Calculated properties

| formula | case | functional | remark | Eb (positive if bound) vs. interstitial F 5.8 Å into amorphous In2O3, EF at the valence band maximum of amorphous In2O3 [eV] | energy to release F to an interstitial site 5.8 Å into amorphous In2O3, Fermi level at mid-gap of amorphous In2O3 [eV] |
|---|---|---|---|---|---|
| Sn on In's site with added F near the interface of amorphous HfO2 on amorphous In2O3 | 6.6 Å into the amorphous In2O3 from interface 1 | r2SCAN | one site in one model; the passivant doesn't stay bonded at the defect; includes a wider rearrangement of the stack; not checked against measurements | 1.19 | 0.07 |